Calculated properties

rutile TiO2, Au_{Ti} center, net moment 1 μB in the 0 state and 0 μB in the -1 state, metastable atomic configuration in the 0 and -1 states | DD-r2SCAN (remark: one charge is never the lowest (negative U); depends on the cell's size; a lower state was found) | configuration-coordinate difference ΔQ between the q = 0 and q = -1 equilibrium geometries 2.34 amu^½ Å | maximum displacement of any atom between the q = 0 and q = -1 geometries 0.25 Å
h-BN, C_{B}–Si_{B}, at the measured lattice, charge 0, atom: Si with 3 N at 1.75 to 1.82 Å, part of the defect | PBEsol ΔSCF on r2SCAN geometries (remark: such values missed their lab check; the frozen core may make Si's shifts 10 to 20% too large; less sure, as charge may have moved towards the hole) | Si 2p core-level shift with respect to Si_B in the +1 charge state -3.11 eV